DFT results

At the r²SCAN+rVV10 level, the band of the symmetric N-C stretch of CH2 bonded to C and N (mixed with the rock of CH3 bonded to C; C-C stretch of CH3 bonded to C; one mode per cell) at the reacting site after the step O-H* + Hf(NEt2)4 → O-Hf(NEt2)3* + HNEt2 on (101) surface of α-cristobalite SiO2 with 4.9 Q³ silanols/nm² (cell area 1.6 nm²) (remark: such values missed their lab check in r2SCAN+rVV10; the product may have lower forms) shows a harmonic wavenumber of 859 cm-1.